Computed values

[DFT (PBEsol)] CeSn3O8 (Pm-3m) (remark: doubtful: the cell and its end members may not have kept one structure): energy of mixing ΔE_mix (reference states: CeO2 and SnO2, both in space group Fm-3m) = 97.47 meV/atom